Simulation summary

* quartz (SiO2) in P3221, #154, B(i) center, net spin 1 μB at charge +2 and 0 μB at charge +1, in a metastable form at charge +1: HISS (remark: one charge is never the lowest (negative U); one vibration describes it poorly; such values missed their lab check) Huang–Rhys factor S for relaxation in charge state +2 from the geometry of charge state +1 79, effective harmonic phonon energy of the q = +2 potential energy curve in the +2/+1 configuration coordinate diagram 41 meV, Huang–Rhys factor S for relaxation in charge state +1 from the geometry of charge state +2 77, effective harmonic phonon energy of the q = +1 potential energy curve in the +2/+1 configuration coordinate diagram 30 meV, full width at half maximum of the emission band at 0 K for electron capture at charge +2 0.56 eV, photoluminescence linewidth at 0 K for recombination of a valence-band hole with the defect in charge state +1 0.68 eV